DFT results

Compound	Symmetry	Functional	Remark	Volume dependence of the magnetic moment, ∂ln m/∂ln V	Bulk modulus [GPa]	experimental value
V2Ni3Pd2	C2/m, no. 12	r2SCAN meta-GGA	-	4.69	210	-
La2MnAu3Ge4	P-4m2, no. 115	r2SCAN meta-GGA	-	0.30	98.3	-
NbCo2B2	Cmc21, no. 36	r2SCAN meta-GGA	-	10.9	274	-
Co2Pt4CuAu	P4mm, no. 99	r2SCAN meta-GGA	-	0.24	214	-
Ti5AlTe2	I4/mcm	r2SCAN meta-GGA	-	3.10	122	-
Sc5HfIn6	Immm, no. 71	r2SCAN meta-GGA	-	0.34	75.1	-
Y2Se	P-3m1, no. 164	r²SCAN+rVV10	-	-0.18	62.1	-
ScCo4Ga8	I4/mmm	r2SCAN meta-GGA	-	7.49	125	-
YCo3B2	P6/mmm	r2SCAN meta-GGA	-	3.08	206	-
MnRh5Ir2	I4/mmm, no. 139	r2SCAN meta-GGA	-	0.88	261	-
AgVTe4	C2/m, no. 12	r²SCAN+rVV10	-	0.32	34.7	-
Fe5Sn	C2/m, no. 12	r2SCAN meta-GGA	-	0.58	154	-
Sm5Ga3	P4/ncc, no. 130	r2SCAN meta-GGA	4f moments left out	-2.98	53.9	-
Sc9In3O2	P-3m1, no. 164	r2SCAN meta-GGA	-	1.28	88.2	-
NbCoAl2	P4/mmm, no. 123	r2SCAN meta-GGA	-	2.69	160	-
SmMn4Al8	I4/mmm	r2SCAN meta-GGA	4f moments left out	1.37	94.0	-
TaNbMn4	F-43m, no. 216	r2SCAN meta-GGA	-	2.87	111	-
MgFeIrO6	P-31c	r²SCAN+U	-	0.39	167	-
Co5Pt4	I4/mmm, no. 139	r2SCAN meta-GGA	-	0.34	229	-
Sc8Ni3	C2/m, no. 12	r2SCAN meta-GGA	-	8.71	77.0	-
TiV6Cr2	C2/m, no. 12	r2SCAN meta-GGA	-	17.4	122	-
trigonal Cr2S3	-	r2SCAN meta-GGA	-	0.41	73.9	-
CeSn3	Pm-3m, no. 221	r2SCAN meta-GGA	-	0.90	57.7	bulk modulus = 55 GPa
V5Ga2Si	I4/mcm, no. 140	r2SCAN meta-GGA	-	5.09	143	-
Ti2VCo3	P-3m1, no. 164	r2SCAN meta-GGA	-	1.51	173	-
Ti2Mn2RhIrAl2	P-4m2, no. 115	r2SCAN meta-GGA	-	1.37	172	-
MgNi7	Fm-3m, no. 225	r2SCAN meta-GGA	-	1.16	181	-
Ti5IrGa2	I4/mmm, no. 139	r2SCAN meta-GGA	-	6.30	149	-
Co2CrTi3(PO4)6	R3, no. 146	r²SCAN+U	-	0.03	143	-
Zr6MnSb2	P-62m, no. 189	r2SCAN meta-GGA	-	1.60	104	-
Sc2MnFeSi2C	Cm, no. 8	r2SCAN meta-GGA	-	2.59	123	-
Ti8CoCu3	P4/mmm, no. 123	r2SCAN meta-GGA	-	2.37	136	-